With HISS, we obtain for interstitial Au in alpha-Al2O3 (R-3c) (net spin 1 μB at charge +2 and 0 μB at charge +1) (remark: the same atoms are lower as another defect; it has rearranged away from the named sites; such values missed their lab check) an emission width at 0 K (electron capture at charge +2) of 0.62 eV and an emission width at 0 K (hole capture at charge +1) of 0.55 eV.
Calculations on hafnium-site manganese in m-hafnium oxide (net magnetization 4 μB (q = -1), 5 μB (q = -2)) with r²SCAN (remark: such values missed their lab check) yield an emission width at 0 K (electron capture at charge -1) of 0.60 eV.
With HSE06, we obtain for gallium-site rhodium in wurtzite gallium nitride (P6_3mc) (net magnetization 0 μB (q = +2), 1 μB (q = +1)) (remark: such values missed their lab check) an emission width at 0 K (electron capture at charge +2) of 0.44 eV.
Calculations on the cadmium interstitial in diamond cubic silicon (net magnetization 0 μB (q = +2), 1 μB (q = +1)) with HISS (remark: one charge is never the lowest (negative U); such values missed their lab check) yield an emission width at 0 K (electron capture at charge +2) of 0.04 eV and an emission width at 0 K (hole capture at charge +1) of 0.05 eV.